Compound  Symmetry  System  Method  Remark  Result
wolframite-type gallium orthotantalate  -  +2.4% biaxial strain in the (001) plane, other dimensions held  evGW@r2SCAN  -  computed minimum direct band gap 6.025 eV
Zn2OSe  I-42d  -  TPSSh  -  computed minimum direct band gap 1.391 eV
AuRu2Sc3  P4/mmm  -  SevenNet-0 (machine-learned potential)  -  atomic volume 18 Å3/atom
LaPdAs  F-43m  -  AM05  -  computed energy band gap 0.6 eV
CuYOTe  P4/nmm  -  PET-OMat-S (machine-learned potential)  -  G_Hill 26.62 GPa; E_VRH 71.16 GPa; stiffness matrix element C11 156.5 GPa; stiffness matrix element C12 41.66 GPa; stiffness matrix element C13 44.98 GPa; stiffness matrix element C33 93.72 GPa
AcLi2NaP2  P-3m1  -  DFT (LDA)  doubtful  ε(0) 24
V2RuTiN4  P3m1  -  DFT-r2SCAN  -  density of states N(E) averaged over approximately EF ± 0.2 eV 0.512 states/eV per atom
CoIrMoW  Pmmm  -1.2% biaxial strain in the (001) plane  HISS  -  softest optical mode frequency at q = 0 (negative if unstable) 135.6 1/cm
RhMgRbCl6  P312  -  r2SCAN+D3(BJ)  -  atomic volume 28 Å3/atom
ordered CaAs0.25P2.75  P1  -2% biaxial strain in the (100) plane  DFT-PBEsol  doubtful  average high-frequency dielectric constant 12.78; n∞ (orientational average) 3.575
In3AsSb2  Pmm2  -  DFT-r2SCAN  -  atomic volume 33 Å3/atom
Ag4PdSc  F-43m  -  MACE-MPA-0 (machine-learned potential)  -  formation energy from the elements -0.1 eV per atom
AuSrBa2  P4/mmm  -  DFT-PBEsol  -  atomic volume 42 Å3/atom
Rh3Ru  I4/mmm  -  DFT-PBEsol  -  formation energy from the elements 0.0 eV per atom
ordered MgSe0.5Te0.5  P4/mmm  -  DFT-HSE06  -  computed energy band gap 1.4 eV
NiAs-type SnCu  P63/mmc  +2.4% biaxial strain in the (10-10) plane, other dimensions held  DFT-HSE06  -  computed energy band gap 0.0 eV
RhMn2B2  Cmmm  +3% shear strain between [010] and [001]  vdW-DF-cx  -  total magnetic moment per atom 1.1 μB/atom
rhombohedral trinickel carbide  -  +2% uniaxial strain along [11-20], other dimensions held  BEEF-vdW  -  computed energy band gap 0.0 eV
Pt2B  P63/mmc  +0.75% biaxial strain in the (0001) plane  HISS+SOC  -  computed energy band gap 0.0 eV
Mg2Sc3AlO8  R-3m  -  OFR2  -  formation energy from the elements -3.3 eV per atom
Sr2Au3Ge  R-3m  -  DFT-HSE06  -  softest optical mode frequency at q = 0 (negative if unstable) 32.61 1/cm
In3AlAs2Sb2  Pmm2  +1% uniaxial strain along [010]  DFT-r2SCAN  -  atomic volume 30 Å3/atom
ordered In0.25Ga0.75Sb  Cm  -  PET-OMat-S (machine-learned potential)  -  bulk modulus 41 GPa
Al6As5Sb  C222  -  DFT-PBEsol  -  average electron effective mass 0.20 m0